First-principles data

| Formula | Space group | System | Theory | Remark | Result | measured |
|---|---|---|---|---|---|---|
| orthorhombic ZrFe₆Si₆ | Cmmm | - | PBEsol | - | DOS near EF (about ±0.4 eV) 1.142 states/eV per atom; maximum local spin moment 1.273 Bohr magnetons | - |
| trigonal Sn₂S₃Te | P3m1 | (0001) biaxial strain, ε = -1.2% | rev-vdW-DF2 | - | DOS near EF (about ±0.4 eV) 0.284 states/eV per atom | - |
| trigonal GeGa₄Te₇ | P3̄m1 | - | PBE+D3(BJ) | - | DOS near EF (about ±0.4 eV) 0.439 states/eV per atom | - |
| α-zirconium monosilicide | Pnma | - | RPBE | - | DOS near EF (about ±0.4 eV) 0.331 states/eV per atom | - |
| alpha-MnTe | P63/mmc | spins alternating (0001) planes | PBEsol | - | DOS near EF (about ±0.4 eV) 0.305 states/eV per atom; maximum local spin moment 4.220 Bohr magnetons; energy relative to the FM-initialized state -149.5 meV per Mn atom | MnTe (NiAs type, P63/mmc): ordered moment 5 μB (for Mn) |
| WMoTe4 | P21/m | +1.5% uniaxial strain along [100] | PBE+D3(BJ) | - | DOS near EF (about ±0.4 eV) 0.351 states/eV per atom; ΔE vs. the undeformed cell 2.261 meV per atom; uniaxial stress σ (positive in tension) 1.973 GPa | - |
| orthorhombic TiPO₄ (titanium(III) phosphate) | Cmcm | under biaxial strain of +1% in the (010) plane, other dimensions fixed | r2SCAN | doubtful | DOS near EF (about ±0.4 eV) 0.211 states/eV per atom | - |
| Pb2CaTa3O9 | P4/mmm | +1% biaxial strain in the (001) plane, other dimensions held | PBEsol | - | DOS near EF (about ±0.4 eV) 0.357 states/eV per atom; ΔE vs. the undeformed cell 3.586 meV per atom; average in-plane normal stress (+ tensile, − compressive) 4.711 GPa | - |
| MnFePt2 | Pmmm | - | r2SCAN | - | DOS near EF (about ±0.4 eV) 0.436 states/eV per atom; maximum local spin moment 3.846 Bohr magnetons | - |
| tetragonal CrN (chromium nitride) | I4/mmm | under biaxial strain of +2.4% in the (100) plane, other dimensions fixed | PBEsol | doubtful | DOS near EF (about ±0.4 eV) 0.615 states/eV per atom | - |
| Ni2Si | Pnma | +2% uniaxial strain along [100] | PBEsol | - | DOS near EF (about ±0.4 eV) 0.403 states/eV per atom; ΔE vs. the undeformed cell 2.121 meV per atom; uniaxial stress σ (positive in tension) 2.653 GPa | - |
| trigonal Hf₂VN₃ | P3̄m1 | (112̄0) biaxial strain, ε = -1.2% | PBEsol | - | DOS near EF (about ±0.4 eV) 0.481 states/eV per atom; ΔE vs. the undeformed cell 4.176 meV per atom; average in-plane normal stress (+ tensile, − compressive) -5.299 GPa | - |